DFT (r2SCAN) run on SrNiAl4Si2 [P4/mmm, No. 123] finished: average Bader volume per Sr atom = 17.6 Å³, average Bader volume per Ni atom = 30.8 Å³, average Bader volume per Al atom = 8.8 Å³, average Bader volume per Si atom = 28.9 Å³
DFT (r2SCAN) run on Sr3Pt8Bi [R3m, No. 160] finished: average Bader volume per Sr atom = 16.4 Å³, average Bader volume per Pt atom = 20.7 Å³, average Bader volume per Bi atom = 22.7 Å³
DFT (r2SCAN) run on GdY2Mg3Ru2Pt [Amm2, No. 38] finished: average Bader volume per Gd atom = 18.9 Å³, average Bader volume per Y atom = 16.5 Å³, average Bader volume per Mg atom = 6.9 Å³, average Bader volume per Ru atom = 36.5 Å³, average Bader volume per Pt atom = 40.1 Å³
DFT (r2SCAN) run on TaRhCu [Imm2, No. 44] finished: average Bader volume per Ta atom = 13.6 Å³, average Bader volume per Rh atom = 17.1 Å³, average Bader volume per Cu atom = 12.4 Å³
DFT (r2SCAN) run on Fe5Rh3 [Cmmm, No. 65] finished: average Bader volume per Fe atom = 10.9 Å³, average Bader volume per Rh atom = 16.5 Å³
DFT (r2SCAN) run on V13W3 [Amm2, No. 38] finished: average Bader volume per V atom = 12.4 Å³, average Bader volume per W atom = 19.6 Å³
DFT (r2SCAN) run on Sc6Bi3As2Te [C2/m, No. 12] finished: average Bader volume per Sc atom = 12.2 Å³, average Bader volume per Bi atom = 39.2 Å³, average Bader volume per As atom = 33.1 Å³, average Bader volume per Te atom = 37.2 Å³
r2SCAN+rVV10 run on P2N7H12Br [P-1, No. 2] finished: average Bader volume per P atom = 3.5 Å³, average Bader volume per N atom = 17.9 Å³, average Bader volume per H atom = 3.4 Å³, average Bader volume per Br atom = 39.8 Å³
DFT (r2SCAN) run on Ca2Rh4AgSb3 [P-4m2, No. 115] finished: average Bader volume per Ca atom = 14.2 Å³, average Bader volume per Rh atom = 22.0 Å³, average Bader volume per Ag atom = 19.0 Å³, average Bader volume per Sb atom = 23.6 Å³
DFT (r2SCAN) run on RbAgRhF6 [P312] finished: average Bader volume per Rb atom = 27.6 Å³, average Bader volume per Ag atom = 20.7 Å³, average Bader volume per Rh atom = 10.7 Å³, average Bader volume per F atom = 16.2 Å³
DFT (r2SCAN) run on LuPt2B [P6_222, No. 180] finished: average Bader volume per Lu atom = 13.5 Å³, average Bader volume per Pt atom = 21.4 Å³, average Bader volume per B atom = 6.7 Å³
r2SCAN+rVV10 run on ReS2O9Cl [P-1] finished: average Bader volume per Re atom = 9.8 Å³, average Bader volume per S atom = 3.8 Å³, average Bader volume per Cl atom = 28.9 Å³, average Bader volume per O atom = 15.7 Å³
r2SCAN+rVV10 run on (SeBr3)(IBr2) [P-1, No. 2] finished: average Bader volume per Se atom = 21.3 Å³, average Bader volume per I atom = 42.6 Å³, average Bader volume per Br atom = 35.5 Å³
DFT (r2SCAN) run on Ag2AuZn [P4/mmm] finished: average Bader volume per Ag atom = 16.5 Å³, average Bader volume per Au atom = 20.3 Å³, average Bader volume per Zn atom = 12.9 Å³
DFT (r2SCAN) run on Sc2PtSi [P2_1/m, No. 11] finished: average Bader volume per Sc atom = 11.1 Å³, average Bader volume per Pt atom = 28.5 Å³, average Bader volume per Si atom = 24.3 Å³
r2SCAN+rVV10 run on RhBi3 [Pnma, No. 62] finished: average Bader volume per Rh atom = 18.5 Å³, average Bader volume per Bi atom = 29.8 Å³
DFT (r2SCAN) run on Ba2Rh2Sn3 [C2/m, No. 12] finished: average Bader volume per Ba atom = 28.3 Å³, average Bader volume per Rh atom = 24.3 Å³, average Bader volume per Sn atom = 27.0 Å³
DFT (r2SCAN) run on Ti2Pd9Sn [P4/mmm, No. 123] finished: average Bader volume per Ti atom = 9.6 Å³, average Bader volume per Pd atom = 16.4 Å³, average Bader volume per Sn atom = 15.6 Å³
DFT (r2SCAN) run on ScTi2N [Cmmm, No. 65] finished: average Bader volume per Sc atom = 12.3 Å³, average Bader volume per Ti atom = 17.7 Å³, average Bader volume per N atom = 12.8 Å³
DFT (r2SCAN) run on Sr2Mg6Ag3 [P-62m, No. 189] finished: average Bader volume per Sr atom = 22.2 Å³, average Bader volume per Mg atom = 16.2 Å³, average Bader volume per Ag atom = 48.8 Å³
DFT (r2SCAN) run on Sc4Pd3Ag [P4/mmm, No. 123] finished: average Bader volume per Sc atom = 11.2 Å³, average Bader volume per Pd atom = 25.3 Å³, average Bader volume per Ag atom = 26.3 Å³
DFT (r2SCAN) run on Ca3Mg11 [Immm] finished: average Bader volume per Ca atom = 18.1 Å³, average Bader volume per Mg atom = 29.8 Å³
r2SCAN+rVV10 run on In3TeCl7 [Cm, No. 8] finished: average Bader volume per In atom = 15.0 Å³, average Bader volume per Te atom = 39.7 Å³, average Bader volume per Cl atom = 31.6 Å³
DFT (r2SCAN) run on Al17O21N3 [P1, No. 1] finished: average Bader volume per Al atom = 3.4 Å³, average Bader volume per O atom = 13.1 Å³, average Bader volume per N atom = 14.7 Å³